Calculated properties

A surface Ti atom (bonded to 8 Si, and to Br of the adsorbate; 0.1 Å above the adsorbate-free surface's top heavy atom; one of 2 alike) beside reacted SiBr4 (split into Br2Si (on Si and Ti) and 2 × Br (on Ti)) on bare TiSi2 (001) substrate (C54 phase) (adsorbate coverage of 0.64 per nm²) was studied in r2SCAN+rVV10 (remark: the thin slab distorts; the surface is metastable, as it has a lower form; other products may be lower), where its d_min(Ti–Si) equals 2.63 Å, its length of the longest titanium–silicon bond equals 2.88 Å and its r(Ti_surf–Br_ads) equals 2.43 Å.